First-principles data

Si(100)-(2×1), with one OH and one H on each dimer, and every OH on the same side of the row, N atom (in N2, which has no bond to the surface; bonded to N; one of 2 alike) of reacted N2O (split into N2 (with no bond to the surface) and O (on Si)), coverage 0.85 per nm² / r2SCAN ΔSCF on r2SCAN+rVV10 geometries (remark: not checked against measurements; other products may be lower) / initial-state part of the N 1s shift (relative to N bonded to N in gaseous N2O) 0.41 eV
Si dangling-bond trap with three C back-bonds near the nitridated SiO2/4H-SiC interface on the polar faces, 0.7 Å into the 4H-SiC from interface 1, the Si face, (0001), of 4H-SiC against nitrided SiO2, total charge 0, reaction: Si• + HF → Si-F + H / HSE06 (remark: one path at one site in one model; the reactants have a lower arrangement; the products have a lower arrangement; not checked against measurements) / reaction energy (final less initial state) -0.05 eV
RuAl (ruthenium monoaluminide) in Pm-3m, no. 221, freestanding (100) thin film (t = 0.75 nm), ordered array of 5.6 hydrogen adatoms per nm² on the upper face of 5 atomic layers ending in aluminum on both sides / RPBE on rescaled r2SCAN geometries / density of states at the Fermi level (per atom of the conductor) 0.362 states/(eV atom)
iron on gallium's site with extra hydrogen near the interface of amorphous SiO2 on amorphous InGaZnO4, model 2, d_int = 4.1 Å (in a-InGaZnO4, from interface #1) / HSE06 (remark: one site in one model) / net spin moment (charge state +2) 4 μB / largest Hirshfeld spin of one atom, on Fe (charge state +2) 3.38 μB
gas-phase reaction SnCl3(NEt2) → SnCl3 + NEt2 / a collision-limit estimate on ωB97M-V//PBE0-D3(BJ) (remark: not checked against measurements) / log10 of an upper bound on the high-pressure rate constant in s⁻¹ (200 °C) -7.4 / log10 of an upper bound on the high-pressure rate constant in s⁻¹ (300 °C) -2.7 / log10 of an upper bound on the high-pressure rate constant in s⁻¹ (400 °C) 0.6
first transition state in the aqueous cleavage of the Si-O bond of Si(CH3)-O at a corner of the cage Si4O6, whose other corners bear H (a cluster model of a low-k organosilicate) by HF, 3 further explicit waters, etchant at 1 mol/L, associative path; at this point: Si-F forms and H transfer / ωB97M-V/SMD//B3LYP-D4 / Si-O Wiberg bond order (bond to the leaving group) 0.66 / intrinsic atomic orbital charge on the central Si 1.78 e / intrinsic atomic orbital charge on the leaving O -0.99 e / Si-F Wiberg bond order (forming bond) 0.19
(110)-oriented α-PdCl2, reaction Pd* + CO(g) → Pd(CO)* at a top Pd atom (originally bonded to 4 Cl), 1.55 nm^2 surface supercell / RPBE//r2SCAN+rVV10 (remark: not checked against measurements) / reaction energy of the ligand's uptake -0.24 eV
HfZrO4 (hafnium zirconate) in Pc, no. 7, H interstitial paired with the O vacancy, polar orthorhombic phase, alternating Hf/Zr (001) layers, charge state -3, O site coordinated by 2 Zr (2.04–2.16 Å) and 1 Hf (2.13 Å) / r²SCAN / Bader charge of Hf (one atom 3.1 Å from the defect's centre) 2.63 e / Bader charge of O (mean over 2 atoms 3.4 Å from the defect's centre) -1.35 e / Bader charge of Zr (one atom 3.6 Å from the defect's centre) 2.63 e / Bader charge of Hf (one atom 3.7 Å from the defect's centre) 2.39 e / Bader charge of O (one atom 3.7 Å from the defect's centre) -1.34 e / Bader charge of O (one atom 4.1 Å from the defect's centre) -1.30 e
amorphous In-Ga oxide (In:Ga = 3:1), O atom (bonded to 3 In; 2.04 Å from the defect) at interstitial H (charge -1; as a hydroxyl; nearest metals In at 2.6 Å, In at 2.7 Å, In at 2.8 Å, In at 2.9 Å and In at 3.1 Å) / r²SCAN (remark: such values missed their lab check; a learned potential made the glass; it may ionize in a larger cell; metals trap two of the electrons, and in HSE06 such forms are almost never as stable as charge +1) / quadrupole coupling C_Q of ¹⁷O 3.77 MHz / field-gradient asymmetry η 0.29
Cu2O in Pn-3m, interstitial H next to interstitial H, charge 0, C1 symmetry, local vibrational mode: the highest of 6 found about its light atoms, mainly a stretch of O-H / HSE06 at r2SCAN's lattice (remark: the structure may be metastable in r2SCAN; the defect has a further local mode, which wasn't calculated) / harmonic wavenumber 3579 cm-1
SiC (carborundum) in P6_3mc, no. 186, vanadium occupying the silicon site at a single Shockley fault with (3,1) stacking on the (0001) plane, polytype: 4H, Zhdanov order: toward the Si face, charge: +1, reference: same defect at the bulk cubic site on the polar fault's lower-energy side / r2SCAN (VASP) (remark: not checked against measurements; uncertain by about 0.005 eV from the potential step across the fault) / site energy (0.9 Å from the fault's middle towards the anion face, in cubic stacking) 0.041 eV / site energy (1.6 Å from the fault's middle towards the cation face, in hexagonal stacking) 0.058 eV / site energy (3.5 Å from the fault's middle towards the anion face, in cubic stacking) 0.005 eV / site energy (4.1 Å from the fault's middle towards the cation face, in hexagonal stacking) 0.029 eV / site energy (14.2 Å from the fault's middle towards the cation face, in hexagonal stacking) 0.024 eV
wurtzite AlN containing 16.7 at.% indium relative to total cations, (0001) film, εxx = εyy = +3%, single SQS cell (Al40In8N48), lowest unconstrained switching pathway found, 48 f.u. switched / r²SCAN (remark: not checked against measurements) / switching barrier 77.2 meV per formula unit
MoSi2 (moly disilicide), ledge along [1-11] on the (110)-oriented surface, C11b structure, unreconstructed, one layer high, from the vicinal (4 3 -1) surface with terraces 13.7 Å wide, third lowest-energy edge termination in PBEsol at midway chemical potentials, whose least coordinated atom is Mo with 5 neighbours, with 1 fewer Si atom per period than the crystal and its terraces would have, for the Si atom with 7 neighbours within 3.13 Å / PBEsol / outward displacement from the bulk site (normal to the vicinal surface) -0.07 Å / mean change in its bond lengths from the bulk -0.7 %
vitreous Si2N2O, reaction Si-O + HCl → Si-Cl + H-O of one molecule with one Si-O bond, at one 1.63 Å bond picked for a low transition state and for a low product, with the attacked Si bonded to 3 O and 1 N, and the leaving O to 2 Si at an angle of 120° to the bond, with the molecule beside it, before it reacts / r2SCAN+rVV10 (remark: a learned potential made the glass) / Bader charge of the attacked Si 3.19 e / Bader charge of the leaving O -1.63 e / Bader charge of the molecule's Cl -0.43 e / Bader charge of the transferred H 0.41 e
CCHCHCHCHO* + O* -> CCHCHCHCO* + OH* on Rh (211) / harmonic transition-state theory on rev-vdW-DF2 (remark: this method missed its lab check on barriers) / log10 of the forward rate constant in s⁻¹ (200 °C, per site at unit coverages) -1.4 / log10 of the forward rate constant in s⁻¹ (300 °C, per site at unit coverages) 1.1 / log10 of the forward rate constant in s⁻¹ (400 °C, per site at unit coverages) 2.9 / log10 of the backward rate constant in s⁻¹ (300 °C, per site at unit coverages) -2.7
a-InGaZnO4 (cooling rate 3 K/ps), O atom (neighbours Ga at 1.80 Å (which has 4 O), Zn at 1.93 Å (4 O), In at 2.21 Å (6 O)), quenched structure 2 without defects, reorganized into a lower-energy form, spectrum broadened by 1 eV, energy scale aligned using the measured ZnO peak / r2SCAN with half a core hole (remark: not checked against measurements; a learned potential made the glass) / peak cross-section of the O K-edge absorption (1st of 3 peaks) 1.14 Mb / peak cross-section of the O K-edge absorption (2nd of 3 peaks) 0.93 Mb / peak cross-section of the O K-edge absorption (3rd of 3 peaks) 0.52 Mb
bare Pt(111) surface, one impact of a neutral 6.8 eV Xe atom, incidence angle 30° from the surface normal, impact parameters 1.38 and 1.12 Å to two top-layer Pt atoms, slab at 0 K / r2SCAN molecular dynamics (remark: one trajectory, not a mean) / greatest depth of the Xe (below the host's highest atom, negative above it) -1.80 Å / closest approach of the projectile to any Pt atom 2.15 Å / greatest recoil energy of any of the slab's Pt atoms 1.76 eV
vacuum-separated HfO2 (111) slab containing 2 cation planes and constructed from the non-centrosymmetric orthorhombic structure (space group Pca2_1), polar direction [001], 1×2 periodicity, 1 O²⁻ relocated per 90 Å² cell (negative face → positive face, by as-cleaved polarity) / LDA on r2SCAN+rVV10 geometries (remark: not checked against measurements; the film left that phase as it relaxed, and what it became depends on the search) / excess energy per surface area (mean of both faces, relative to the crystal) 1.546 J/m² / energy relative to the bulk monoclinic (P21/c) phase 1131.9 meV per cation / energy change from the bare film (per pair of charges put on the faces, negative if favorable) 0.226 eV / vacuum level at the polarization's positive face minus that at its negative face -0.46 eV
bare Mo(110) surface, WF6 adsorbed, simulation cell cross-section 1.12 nm² / transition-state theory on rev-vdW-DF2//r2SCAN+rVV10 (remark: this method missed its lab check on desorption; the adsorbed molecule has a nearly broken bond) / Arrhenius activation energy of molecular desorption (250 °C) 2.15 eV / log10 of the rate constant of molecular desorption in s⁻¹ (150 °C) -9.1 / log10 of the rate constant of molecular desorption in s⁻¹ (250 °C) -4.2 / log10 of the rate constant of molecular desorption in s⁻¹ (350 °C) -0.9 / log10 of the rate constant of molecular desorption in s⁻¹ (450 °C) 1.5
monoclinic zirconium oxide, Cl dopant on an O site, charge 0, spin 1/2, on the O site with 3 Zr at a mean 2.09 Å, about C1 symmetry, nucleus: Zr with 7 O at 2.06 to 2.28 Å, 3.12 Å from the atom with the most spin / HSE06 / net spin on the atom (in its Voronoi cell) 0.169 electrons / net s spin on the atom (in its PAW sphere) 0.012 electrons / net p spin on the atom (in its PAW sphere) 0.001 electrons / net d spin on the atom (in its PAW sphere) 0.117 electrons / net f spin on the atom (in its PAW sphere) 0.001 electrons
nitrided SiO2/Si(001), Si atom (bonded to 3 Si at 2.31 to 2.35 Å; 0.0 Å from the defect's centre; 0.6 Å into the Si from the interface) at a Si dangling bond (backed by three Si, a model of the Pb1 centre) (charge 0; spin moment 1 μB; 0.6 Å into the Si from the interface) in a stack / HSE06 (remark: one small model of the interface) / intrinsic-atomic-orbital (IAO) charge of Si (ground state) -0.10 e
gaseous ReO2H⁻, doublet, anion of: hydridodioxorhenium / ωB97X-D3(BJ) / Re-O distance (center to ligand) 1.721 Å / Re-H distance 1.707 Å / H-Re-O angle 115 degrees / O-Re-O angle 130 degrees
V_O near the Al2O3/4H-SiC(0001) interface, 3.4 Å into the amorphous Al2O3 from interface 1, the Si face, (0001), of 4H-SiC against Al2O3, at a site bonded to 3 Al, Fermi level at the VBM of 4H-SiC, against O2 molecules / r²SCAN (remark: one site in one model; includes a wider rearrangement of the stack; not converged with the cell's size; not checked against measurements) / formation energy (charge +1) 6.20 eV
amorphous Al2O3 bearing 7.2 fluorine atoms per square nanometer, Si atom (bonded to 3 C and Cl) of intact adsorbed SiMe3Cl, 0.90 nm⁻² coverage / r2SCAN+rVV10 (remark: one small patch, and a learned potential made the glass; the surface is metastable, as it has a lower form) / shortest bond length Si-C 1.84 Å / longest bond length Si-C 1.86 Å / bond length Si-Cl 2.18 Å / height above the adsorbate-free surface's top heavy atom 1.7 Å